MACE-MPA-0+D3(BJ) (machine-learned potential) gives rhombohedral double perovskite TaBiBa<sub>2</sub>O<sub>6</sub> an energy per atom referenced to the Fm-3m structure of -17.81 meV/atom.